Simulation summary

| crystal | space group | case | functional | result | measured |
|---|---|---|---|---|---|
| C₄CrHfSi₂ | P3m1 | - | rMS-RPBEl | V/N 12.1 Å^3/atom | - |
| CoSb3 | Im-3 | at 1.5 GPa | DFT-PBEsol | computed energy band gap 0.32 eV | CoSb3 (Im-3): band gap = 0.04 eV (from Shubnikov-de Haas data, p-type) |